RbErS₂(0001) (R-3m) deposited on HfO₂(101) (P4₂/nmc) was studied in r²SCAN+rVV10, where its work of separation per unit area equals 0.185 J/m^2, its shortest distance across the interface equals 3.11 Å and its interface dipole potential equals -0.446 eV. Within r²SCAN+rVV10, HfH₂(101) (I4/mmm) deposited on Ag(100) (Fm-3m) is found to have a work of separation per unit area of 2.02 J/m^2, a shortest distance across the interface of 2.12 Å and a work function of HfH₂ minus that of Ag of -0.465 eV. Within r²SCAN+rVV10, RbNdO₂(10-14) (R-3m) deposited on LaAlO₃(110) (Pm-3m), lattice match 3 is found to have a work of separation per unit area of 0.943 J/m^2, a shortest distance across the interface of 2.25 Å and an interface dipole potential of -1.64 eV. Within r²SCAN+rVV10, Sr₃Ti₂O₇(001) (I4/mmm) deposited on BaTiO₃(100) (P4mm) is found to have a work of separation per unit area of 2.99 J/m^2, a shortest distance across the interface of 1.92 Å and an interface dipole potential of -2.81 eV. Within r²SCAN+rVV10, F-43m InSb(110) on I-42d CuInSe2(110) is found to have a work of separation per unit area of 0.529 J/m^2, a shortest distance across the interface of 2.59 Å and an interface dipole potential of -0.261 eV. Ir₂Si(001) (Pnma) deposited on Cu(100) (Fm-3m), lattice match 2 was studied in r²SCAN+rVV10, where its work of separation per unit area equals 3.50 J/m^2, its shortest distance across the interface equals 2.46 Å and its work function of Ir₂Si minus that of Cu equals 0.401 eV. Within r²SCAN+rVV10, Fm-3m Li3Sb(110) on F-43m GaAs(110) is found to have a work of separation per unit area of 0.819 J/m^2, a shortest distance across the interface of 2.57 Å and an interface dipole potential of -0.680 eV. LuRh₂(111) (Fd-3m) deposited on Co₂Al₉(001) (P2₁/c) was studied in r²SCAN+rVV10, where its work of separation per unit area equals 4.45 J/m^2, its shortest distance across the interface equals 2.35 Å and its work function of LuRh₂ minus that of Co₂Al₉ equals 1.09 eV. Within r²SCAN+rVV10, Sm₂O₂S(01-11) (P-3m1) deposited on AlInN₂(100) (Pmc2₁) [wurtzite (11-20)] is found to have a work of separation per unit area of 1.81 J/m^2, a shortest distance across the interface of 1.82 Å and an interface dipole potential of -1.66 eV. I4/mmm In(101) on P63/mmc Ti2GaN(10-10) was studied in r²SCAN+rVV10, where its work of separation per unit area equals 1.44 J/m^2, its shortest distance across the interface equals 2.52 Å and its work function of In minus that of Ti₂GaN equals -0.0977 eV. Mg(0001) (P6₃/mmc) deposited on Cd(0001) (P6₃/mmc) was studied in r²SCAN+rVV10, where its work of separation per unit area equals 0.958 J/m^2, its shortest distance across the interface equals 2.92 Å and its work function of Mg minus that of Cd equals -0.0171 eV. Within r²SCAN+rVV10, SnS(100) (Pnma) deposited on BaH₂(001) (Pnma) is found to have a work of separation per unit area of 0.663 J/m^2, a shortest distance across the interface of 1.98 Å and an interface dipole potential of 1.85 eV. Within r²SCAN+rVV10, InP(110) (F-43m) deposited on LiAlSi(110) (F-43m) is found to have a work of separation per unit area of 1.90 J/m^2, a shortest distance across the interface of 2.42 Å and an interface dipole potential of 0.489 eV. Within r²SCAN+rVV10, HfS₃(001) (P2₁/m) deposited on Ba₂OTe(001) (P4/nmm) is found to have a work of separation per unit area of 0.350 J/m^2, a shortest distance across the interface of 3.63 Å and an interface dipole potential of 0.432 eV. Within r²SCAN+rVV10, LaRh(001) (Cmcm) deposited on Sb(0001) (R-3m) is found to have a work of separation per unit area of 1.82 J/m^2, a shortest distance across the interface of 2.59 Å and a work function of LaRh minus that of Sb of -1.19 eV. Within r²SCAN+rVV10, NdMg₂(111) (Fd-3m) deposited on TaBO₄(100) (I4₁/amd) (remark: this method failed a lab check: work of separation) is found to have a work of separation per unit area of 2.46 J/m^2.